NiC$_2$N$_2$SeS in Cm / PET-OMat-S (machine-learned potential) (remark: doubtful: it includes the strain energy of another functional's geometry) / ΔE$_{mix}$ vs. C2/m NiC$_2$N$_2$S$_2$ and C2/m NiC$_2$N$_2$Se$_2$: 1.290 meV per atom